Computed values

| Crystal | Symmetry | Case | Theory | Remark | Result |
|---|---|---|---|---|---|
| (101) surface of α-cristobalite SiO₂ with a single-silanol density of 4.9 nm⁻² | - | surface O atom (bonded to Si, and to In of the adsorbate; 0.1 Å above the adsorbate-free surface's top heavy atom; one of 2 alike) beside reacted In(NMe2)3 (turned into C6H20InN3 (with H2 from the slab, on O)), surface coverage 0.61 nm⁻² | r2SCAN+rVV10 | other products may be lower | d_O-Si 1.59 Å; surface–adsorbate O–In bond length 2.10 Å |
| the gas-phase reaction Hf(NMe2)4(C2H4) → Hf(NMe2)4 + C2H4 | - | - | PBE0-D3(BJ) | not checked against measurements; a ligand is only loosely held | ΔH_diss(298 K) of the bond 13.1 kJ mol⁻¹; reaction entropy at 298 K and 1 bar 129 J/(mol K) |
| bare Mo(110) | - | C atom (in C2H5; bonded to 2 H and C, and to 3 Mo of the surface) of reacted GaEt3 (split into C4H10Ga (on Mo) and C2H5 (on Mo)), coverage 0.89 per nm² | PBEsol ΔSCF on r2SCAN+rVV10 geometries | its lab check passed, but had no case like this; other products may be lower | C 1s BE (vs. EF, one-point calibration to experiment) 284.72 eV |
| amorphous Al₂O₃ surface bearing 7.2 OH groups per nm² | - | reaction O-H* + MoF6 → O-MoF5* + HF at a full inhibitor layer of bis(dimethylamino)dimethylsilane (bound by SiMe2(NMe2)2 + H* → SiC4H12N* + C2H7N; 1.8 per nm²), supercell area of 1.11 nm² | rev-vdW-DF2//r2SCAN+rVV10 | not checked against measurements; one patch of a glass that a learned potential made; the slab has a lower form | reaction energy from the separated reactants to the adsorbed products -1.62 eV; reaction energy including product desorption, relative to the separated reactants -0.95 eV |
| titanium nitride TiN | Fm-3m, #225 | vacancy-mediated Ag diffusion, occupying the Ti lattice site, associated with a missing Ti atom | PBEsol on r2SCAN geometries | not checked against measurements; activation energies built on it missed their lab check | migration barrier in all three dimensions 3.44 eV; highest saddle-point energy for solute jumps, relative to the most stable solute–vacancy pair 0.56 eV |
| the gas-phase dissociation MoO2Cl(OMe) → MoO2(OMe) + Cl | - | - | ωB97M-V//ωB97X-D3(BJ) | not checked against measurements | BDE at 0 K 4.21 eV |
| bcc W(110)/melt-quenched Ta₂N/bcc W(110) junction with a Ta₂N thickness of about 10 Å | - | most stable of 3 small samples, stacking sequence given bottom to top, close-packed rows aligned | r2SCAN + Landauer transport | this method missed its lab check on sharp joins of pure metals; a learned potential made the glass; the film is partly ordered | area-normalized resistance 3.98 fΩ m²; mean reflection coefficient for electrons 76.1 %; Landauer G/A 0.1913 ×10¹⁵ S/m² |
| decomposition of SiBr₂* to SiBr* + Br* over silicon-terminated C54 TiSi₂(111) with additional preadsorbed silicon (17.6 atoms/nm²) | - | A = 1.36 nm² | RPBE//rev-vdW-DF2 | the layer has a lower arrangement that the search missed; the barrier may be far too high, as the path may not begin at the reactant's lowest pose; the surface itself rearranges; the layer rearranges into a lower form than its reference; the search may have missed a lower arrangement of the layer | transition-state energy relative to the gas-phase reactant -1.76 eV |